Simulation summary

compound  symmetry  theory  result
Sc13Ag2  P-1  DFT-r2SCAN  principal EFG component Vzz at the Ag site 3.65 ×10²¹ V/m²; EFG asymmetry parameter η at the Ag site 0.42
KNa2SbF6  R3, No. 146  DFT-r2SCAN  formation energy from the elements -2.80 eV per atom
Rb2KIrF6  C2/m, No. 12  DFT-r2SCAN  VB1–VB2 splitting 0.00 eV
YScMg2  Fm-3m, No. 225  DFT-r2SCAN  magnetic moment per atom 0.05 μB per atom